Computed values

1. cubic LaTiO3 (space group Pm-3m): vdW-DF-cx (remark: doubtful: it includes the strain energy of another functional's geometry) heat of formation -3.43 eV/atom
2. SnS2, sheet, two layers, parallel, S over S: LDA computed energy gap 1.41 eV
3. CdSiSeTe2, sheet, two layers, turned 180°, Te over Si: LDA (remark: doubtful) electronic density of states near the Fermi level (within about 0.2 eV) 0.386 states/eV per atom
4. rock-salt TiN (space group Fm-3m): GGA-PBEsol electronic density of states near the Fermi level (within about 0.4 eV) 0.402 states/eV per atom
5. rocksalt CrN: MACE-MPA-0 (machine-learned potential) (remark: not the ground state) heat of formation -0.39 eV/atom [lab value: formation enthalpy -0.64 eV/atom (fcc, 298 K)]
6. SnGeSi₄ (space group Pmma), SL with (m, n) = (2, 2): GGA-PBEsol average distance from Sn to its 4 nearest neighbors 2.551 Å
7. BiSbSeTe₂, free-standing 2D crystal, 180°-twisted bilayer, Te-on-Sb stacking: r²SCAN+D3(BJ) computed minimum direct band gap 0.758 eV
8. NbS₂, free-standing 2D crystal, bilayer, 0° twist, S atop S: LDA electronic density of states near the Fermi level (within about 0.2 eV) 0.809 states/eV per atom, binding energy per unit area between the two layers 0.157 J/m^2
9. ZnHgSeS (space group P3m1): r²SCAN mass density 6.438 g/cc, average nearest-neighbor distance 2.421 Å, a-axis lattice constant 4.083 Å, c-axis length 6.734 Å, average distance from S to its 4 nearest neighbors 2.497 Å
10. GaInS₂, free-standing 2D crystal, 180°-twisted bilayer, S-on-S stacking: r²SCAN+D3(BJ) (remark: doubtful) CBM depth below vacuum 4.78 eV
11. Ta₂WNbS₃Te₃Se₂ (space group P3m1), SL with (m, n) = (2, 2): r²SCAN (remark: doubtful: it includes the strain energy of another functional's geometry) heat of formation -0.70 eV/atom
12. Ta3Ti3BSi2 (space group P31m), 2 + 2 superlattice: PET-OMAD-S (machine-learned potential) compression modulus 174 GPa